Computed values

We ran HSE on NaBiTi2O6 in Pmm2 and found that its energy of formation is -2.5 eV per atom. We ran GGA-PBEsol on Au2 Cl4 Zn1 in I-42m and found that its density is 5.434 g/cm³, its mean distance to the nearest neighbour is 2.344 Å, its lattice constant a is 6.203 Å, its lattice constant c is 9.548 Å and its mean distance from the Au site to its 4 nearest neighbours is 2.531 Å.